{"formula": "thermal ALD of TiSi2 on Si-terminated C49-TiSi2(021) (axes a < c < b) from Ti(N(CH3)2)3Cp, then SiH4", "case": "doses: 10 Pa for 2 s then 100 Pa for 10 s, with 5 s purges", "xc": "a mean-field microkinetic model on RPBE//rev-vdW-DF2 (worse than guessing on published processes)", "remark": "this model missed its lab check; the model has no sink for the precursor's carbon, so any that stays limits growth; no growth of TiSi2; that may be false, as this functional puts deposition too far uphill", "net growth per cycle (GPC) of Si at 400 °C [atoms/nm²]": 0.00, "net growth per cycle (GPC) of Ti at 400 °C [atoms/nm²]": 0.00}
{"formula": "TiSi growth by thermal ALD from sequential pulses of Ti(C6H6)2 and SiH2I2 on Si-terminated TiSi(210) (indexed with b < c < a)", "case": "doses: 10 Pa for 2 s then 100 Pa for 10 s, with 5 s purges", "xc": "a mean-field microkinetic model on r2SCAN+rVV10//rev-vdW-DF2 (worse than guessing on published processes)", "remark": "this model missed its lab check; the model has no sink for the precursor's carbon, so any that stays limits growth; some by-products' volatility is assumed; no growth of TiSi, with solid C favoured; that may be false, as this functional puts deposition too far uphill", "net growth per cycle (GPC) of Si at 400 °C [atoms/nm²]": 0.00, "net growth per cycle (GPC) of Ti at 400 °C [atoms/nm²]": 0.00}
{"formula": "thermal ALD of ZrSi2 on Si-terminated ZrSi2(021) (axes c < a < b) from ZrCp2Cl2, then Si2H6", "case": "doses: 10 Pa for 2 s then 100 Pa for 10 s, with 5 s purges", "xc": "a mean-field microkinetic model on r2SCAN+rVV10//rev-vdW-DF2 (worse than guessing on published processes)", "remark": "this model missed its lab check; the model has no sink for the precursor's carbon, so any that stays limits growth; no growth of ZrSi2, with solid SiC favoured; that may be false, as this functional puts deposition too far uphill", "net growth per cycle (GPC) of Si at 100 °C [atoms/nm²]": 0.00, "net growth per cycle (GPC) of Zr at 100 °C [atoms/nm²]": 0.00, "net growth per cycle (GPC) of Si at 200 °C [atoms/nm²]": 0.00, "net growth per cycle (GPC) of Zr at 200 °C [atoms/nm²]": 0.00, "net growth per cycle (GPC) of Si at 300 °C [atoms/nm²]": 0.00, "net growth per cycle (GPC) of Zr at 300 °C [atoms/nm²]": 0.00}
{"formula": "Ti(CH3)Cl3/SiH3Cl thermal ALD of Ti5Si3 (Ti(CH3)Cl3 dosed first) on Si/Ti-terminated Ti5Si3(0001)", "case": "doses: 10 Pa for 2 s then 100 Pa for 10 s, with 5 s purges", "xc": "a mean-field microkinetic model on RPBE//rev-vdW-DF2 (worse than guessing on published processes)", "remark": "this model missed its lab check; growth from the precursor alone may be false; the model has no sink for the precursor's carbon, so any that stays limits growth; saturation is unsure, as dense layers rebuild the surface; self-limited growth, off the film's composition", "net growth per cycle (GPC) of Si at 200 °C [atoms/nm²]": 1.1, "net growth per cycle (GPC) of Ti at 200 °C [atoms/nm²]": 0.63}